Simulation summary

the aqueous cleavage of the Ge-Ge bond of Ge(GeH3)(OH)2-GeH3 (a cluster model of germanium) by OH⁻, 2 further explicit waters, etchant at 1 mol/L, associative path / ωB97M-V/SMD//B3LYP-D4 (remark: this method missed its lab check) / electronic energy of the post-reactive complex measured from the reactants at infinite separation: -59.1 kJ/mol
reaction Al(CH3CH(CH2)CH3)(MeCp)* → Al(CH3CH(CH2)CH3)* + (MeCp)* on Al/Sc-terminated Al3Sc(111) / harmonic transition-state theory on r2SCAN+rVV10//rev-vdW-DF2 (remark: the same calculation in rev-vdW-DF2 missed its lab check on barriers; no saddle, as the path falls straight to the products) / log10 of the forward rate coefficient in s⁻¹ at 200 °C: 11.1 / log10 of the forward rate coefficient in s⁻¹ at 300 °C: 11.3 / log10 of the forward rate coefficient in s⁻¹ at 400 °C: 11.4 / log10 of the reverse rate constant in s⁻¹ at 300 °C, per site at unit coverages: 3.2
N_O near the Al₂O₃/Al₀.₂₅Ga₀.₇₅N(0001) interface, interface 1, Al₀.₂₅Ga₀.₇₅N (0001) (Ga face)/amorphous Al₂O₃, d = 2.8 Å into the Al₂O₃, site bonded to 4 Al atoms / r2SCAN (remark: one site in one model; one charge is only metastable; the glass itself may hold the carrier; the same calculation in HSE06 missed its lab check) / +3/+2 trap level above the Al₀.₂₅Ga₀.₇₅N valence band edge: -0.08 eV
Ga₂O₃ in the amorphous state, Ga atom (with a share of the trapped electrons; neighbours O at 1.86, 1.88 and 2.12 Å; nearest metal Ga at 2.37 Å; 1.75 Å from the defect) at an O vacancy with one H 3.0 Å away (charge -1; as H on metal; the missing O was bonded to 3 Ga; the metals nearest to the vacant site are Ga at 1.0 Å, Ga at 1.8 Å, Ga at 2.5 Å, Ga at 3.0 Å and Ga at 3.2 Å) / r2SCAN (remark: such values missed their lab check; a learned potential made the glass; metals trap two of the electrons; includes a lasting rearrangement of the glass) / NQCC C_Q for Ga-71: -33.7 MHz / quadrupolar asymmetry: 0.89
amorphous indium gallium oxide with an atomic In:Ga ratio of 2:1, Ga atom (neighbours O at 1.84, 1.87, 1.92 and 1.97 Å; H at 1.73 Å; nearest metal In at 3.11 Å; 1.73 Å from the defect) at an O vacancy with one H 4.3 Å away (charge -1; as H on metal; the missing O was bonded to 2 In and 1 Ga; the metals nearest to the vacant site are In at 1.8 Å, In at 2.0 Å, In at 2.2 Å, In at 2.3 Å and In at 3.8 Å) / r2SCAN ΔSCF (remark: not checked against measurements; a learned potential made the glass; it may ionize in a larger cell; metals trap two of the electrons, and in HSE06 such forms are almost never as stable as charge +1; without the cell's charged background, about 0.2 eV higher per unit of positive charge) / EB(Ga 2p) − ⟨EB(Ga 2p, defect-free film)⟩: -0.42 eV
perovskite SrTiO₃/LaScO₃ (001) superlattice, period of 1 and 1 cation planes, no applied stress, Pc, pseudocubic lattice vectors with a ≤ b / PBEsol (remark: the same calculation in r2SCAN+rVV10 missed its lab check; the cell is polar, so this may be a frozen ferroelectric's response; omits the quantum motion that keeps real SrTiO3 non-polar) / polar soft-mode frequency ωSM along a: 118 cm^-1 / soft-mode frequency along the b axis: 118 cm^-1 / frequency of the soft mode polarized along c: 61 cm^-1 / relative weight of the soft mode in the phonon part of the permittivity (E ∥ a): 0.10 / fraction of the b-axis ionic permittivity due to the soft mode: 0.10 / soft-mode fraction of the ionic dielectric constant along c: 0.15
hydroxylated α-Al₂O₃(0001) surface with 15.3 bridging OH groups per nm², Si atom (in a molecule with no bond to the surface; bonded to H and 3 N) of intact adsorbed SiH(NMe2)3, adsorbed at an areal density of 0.73/nm² / r2SCAN ΔSCF on r2SCAN+rVV10 geometries (remark: its lab check passed, but had no case like this) / Si 2p3/2 BE (vs. E_vac of the adsorbate-free surface, one-point calibration to experiment): 105.35 eV
hydroxylated monoclinic HfO₂(-111) with terminal and bridging OH densities of 2.3 and 2.3 nm⁻² respectively, band of the antisymmetric Mo-F stretch of F bonded to Mo (mixed with the Mo-O stretch of OH bonded to Hf and Mo; one mode per cell) at the reacting site after the step O-MoF5* + H2O → O-MoF4(OH)* + HF (earlier: MoF6 binds at O-H and loses F as HF), slab model with a cell area of 1.3 nm² / r2SCAN+rVV10 (remark: other bonds also changed, which the equation doesn't show; the product may have lower forms) / ⟨d⟩ of the stretching bonds: 1.873 Å / axial component of the bond's Cartesian interatomic force constant: 20.2 eV/Å² / share of the assigned vibration in the band: 67 %